{"compound": "ZnO in the flat-layer P6_3/mmc-type hexagonal structure (planarity imposed), 25% of cation sites occupied by Cd", "system": "clamped to the wurtzite phase's (0001) plane at 0% biaxial strain, one quasi-random Zn36Cd12O48 cell", "method": "r2SCAN+rVV10", "effective number of nearest neighbors of Zn": 3.4, "mean bond length around Zn [Å]": 1.928, "effective number of nearest neighbors of Cd": 4.3, "mean bond length around Cd [Å]": 2.175, "effective number of nearest neighbors of O": 3.3, "mean bond length around O [Å]": 1.968}
{"compound": "zinc-blende phase of ZnO in which sodium substitution for 8.33% of the cations is compensated by vacancies on 4.17% of the oxygen sublattice", "system": "stress-free, one quasi-random Zn44Na4O46 cell", "method": "r2SCAN+rVV10", "effective number of nearest neighbors of Zn": 3.9, "mean bond length around Zn [Å]": 1.959, "effective number of nearest neighbors of Na": 3.2, "mean bond length around Na [Å]": 2.208, "effective number of nearest neighbors of O": 3.9, "mean bond length around O [Å]": 1.967}
{"compound": "Zn0.67Mg0.33O with 12.5% cation-site Al doping compensated by 6.25% cation-site vacancies in the layered-hexagonal (h-BN-type) phase, layers held planar", "system": "stress-free, one quasi-random Zn23Mg16Al6O48 cell", "method": "r2SCAN+rVV10", "effective number of nearest neighbors of Zn": 4.6, "mean bond length around Zn [Å]": 2.031, "effective number of nearest neighbors of Mg": 4.7, "mean bond length around Mg [Å]": 2.014, "effective number of nearest neighbors of Al": 4.4, "mean bond length around Al [Å]": 1.842}
{"compound": "vacancy-compensated Zn-doped Pca2₁ ZrO2, Zn on 3.12% of cation sites and vacancies on 1.56% of O sites", "system": "clamped to the polar phase's (111) plane at 0% biaxial strain, in its own lowest orientation, one quasi-random Zr31ZnO63 cell", "method": "r2SCAN+rVV10", "effective number of nearest neighbors of Zn": 5.0, "mean bond length around Zn [Å]": 2.084, "effective number of nearest neighbors of Zr": 6.7, "mean bond length around Zr [Å]": 2.143, "effective number of nearest neighbors of O": 3.4, "mean bond length around O [Å]": 2.141}